Calculated properties

formula, space group, system, functional, remark, Debye temperature derived from elastic moduli [K], observed
potassium scandium telluride (KScTe₂), R3̄m, -, AM05, -, 214.6, -
tungsten gallium carbide (W₂GaC), R3m, -, DFT (r2SCAN), -, 337.2, -
vanadium molybdenum germanide (V₂MoGe₆), C222, -, DFT (PBEsol), -, 514.4, -
TaCu₃Al intermetallic, Cmcm, -, DFT (PBEsol), -, 340.1, -
strontium manganese platinum arsenide (SrMnPtAs₂), F222, -, MACE-MPA-0 (machine-learned potential), -, 202.5, -
potassium indium iodide (KInI₃), R3̄, -, DFT (PBEsol), -, 100.0, -
Mg₆SnSSe₆, R3m, -, DFT (r2SCAN), -, 371.8, -
Mg₂Al intermetallic, Cmcm, -, DFT (PBEsol), -, 338.8, -
LiSb₃O₄Br₂, Amm2, on the lattice of LiSb3O4Cl2, hybrid DFT (HSE06), -, 316.1, -
MgCoIrSn intermetallic, F4̄3m, -, DFT (r2SCAN), -, 319.0, -
V₃In intermetallic, P4/mmm, -, vdW-DF2, -, 379.7, -
Mg2PN3, Cmc21, -, DFT (PBEsol), -, 793.4, -
Ni₃Ga intermetallic, I4/mmm, -, DFT (PBEsol), -, 429.0, -
TaSi₃C₄, Amm2, -, DFT (r2SCAN), -, 688.2, -
V₂Al intermetallic, Fmmm, -, PET-OMat-S (machine-learned potential), -, 414.7, -
Ru₇Co intermetallic, Fm3̄m, -, DFT (r2SCAN), doubtful, 570.4, -
CuAl₃As₂Te₂, P4̄m2, -, DFT (PBEsol), -, 295.5, -
TaIr3, I4/mmm, -, MACE-MPA-0 (machine-learned potential), -, 414.9, -
ScInPbBr6, P312, -, WC, -, 104.5, -
TiRu₂Ni intermetallic, P4/mmm, -, BEEF-vdW, -, 452.5, -
LaTiNi intermetallic, Pnma, -, DFT (PBEsol), -, 181.3, -
Ta5WCo6, Immm, -, DFT (PBEsol), -, 289.9, -
TiRh intermetallic, P4/mmm, -, DFT (r2SCAN), -, 343.3, TiRh (phase not stated): Debye temperature 383 K (calorimetric)
lanthanum bismuth telluride (La₂BiTe), Cmme, -, DFT (PBEsol), -, 198.9, -
Sc₂Te₂Se, Immm, -, DFT (PBEsol), -, 254.3, -
SrCu₃Ge₄O₁₂, Im3̄, -, DFT (PBEsol), -, 676.2, -
tantalum iron boride (TaFe₂B), Cmcm, -, MACE-MPA-0 (machine-learned potential), -, 513.3, -
yttrium scandium gallium oxide (Y₃ScGa₄O₁₂), Pm, on the lattice of Y3ScAl4O12, DFT (r2SCAN), -, 640.8, -
manganese molybdenum nitride (Mn₂MoN), R3m, -, PET-OMat-S (machine-learned potential), -, 484.6, -
Mo4Ag3, Fmmm, -, DFT (PBEsol), -, 293.4, -
ZrSeTe, C2/m, -, rVV10, -, 200.9, -
Ru4NiAl5, C2/m, -, DFT (PBEsol), -, 545.7, -